Formula	Space group	Case	Method	Remark	Result
monoclinic HfZr$_2$TiS$_8$	P2, monoclinic	atomically thin sheet, 2L	HSE06+D3	-	mean distance to the nearest neighbour 2.478 Å; height between the outermost atoms 8.904 Å; mean spacing of the layers 5.987 Å
tetragonal LaZr$_2$Ga$_2$	I4/mmm, tetragonal	-	r2SCAN+SOC	doubtful: it includes the strain energy of another functional's geometry	formation energy -0.49 eV/atom